Calculated properties

We ran r²SCAN on TiTa₆W₅ (Immm) and found that its elastic shear modulus is 84 GPa and its Young's modulus is 225 GPa. When ordered In₀.₇₅Ga₀.₂₅P (I4̄2m) is calculated with r²SCAN+rVV10, the elastic shear modulus is 38 GPa and the Young's modulus is 98 GPa. When W₇Mo₂₄Pt (Fm3̄m) is calculated with r²SCAN, the elastic shear modulus is 130 GPa and the Young's modulus is 337 GPa. We ran r²SCAN on Ba₃Zn₂Ga (C2/c) and found that its elastic shear modulus is 12 GPa and its Young's modulus is 32 GPa. When BaAg₂SnS₄ (I222) is calculated with r²SCAN+rVV10, the elastic shear modulus is 18 GPa and the Young's modulus is 46 GPa. When Pb₃FeSn₁₂Te₁₆ (R3m) is calculated with r²SCAN+rVV10, the elastic shear modulus is 21 GPa and the Young's modulus is 53 GPa. When La₂Ni₃Zn (R3̄m) is calculated with r²SCAN, the elastic shear modulus is 18 GPa and the Young's modulus is 51 GPa. When CrAl₇ (Fm3̄m) is calculated with r²SCAN, the elastic shear modulus is 49 GPa and the Young's modulus is 126 GPa. We ran r²SCAN on NdAsO4 (P21/c) and found that its elastic shear modulus is 53 GPa and its Young's modulus is 139 GPa. We ran r²SCAN+rVV10 on SbSeI (Pnma) and found that its elastic shear modulus is 11 GPa and its Young's modulus is 28 GPa. When GdFe2GeC (Cmcm) is calculated with r²SCAN, the elastic shear modulus is 76 GPa and the Young's modulus is 192 GPa. When CoAl3O6 (R3) is calculated with r²SCAN+U, the elastic shear modulus is 165 GPa and the Young's modulus is 408 GPa. When Ti₂SnO₆ (P3̄1m) is calculated with r²SCAN+rVV10, the elastic shear modulus is 121 GPa and the Young's modulus is 308 GPa. When PrCr2Al20 (Fd-3m) is calculated with r²SCAN, the elastic shear modulus is 58 GPa and the Young's modulus is 144 GPa. When Sn₅S₆ (C2/m) is calculated with r²SCAN+rVV10, the elastic shear modulus is 22 GPa and the Young's modulus is 56 GPa. When LiMgAg₃ (P2₁/m) is calculated with r²SCAN, the elastic shear modulus is 24 GPa and the Young's modulus is 64 GPa.